Calculated properties

Formula, Space group, Method, Formation energy [eV atom⁻¹]
CsHgBr3, C2/c, r2SCAN+rVV10, -1.2
K2CeScTe4, P2/m, r2SCAN+rVV10, -1.6
Sc2Ru5InSi2, P4/mbm, DFT (r2SCAN), -0.6
BaEuAg2As2, P-3m1, r2SCAN+rVV10, -0.9
Ni8Ga, I4/mmm, DFT (r2SCAN), -0.1
Na2TlGaBr4, P2/m, r2SCAN+rVV10, -1.2
La3GeI3, I4132, r2SCAN+rVV10, -1.5
ordered Cs0.5Li0.5PO3, Fdd2, DFT (r2SCAN), -2.5
W3CoB4, Pmm2, DFT (r2SCAN), -0.3
Ce2Mn3Cu9As7, P-6, DFT (r2SCAN), -0.5
YCo, Pnma, DFT (r2SCAN), -0.1
NbCuGa, P21/m, DFT (r2SCAN), -0.2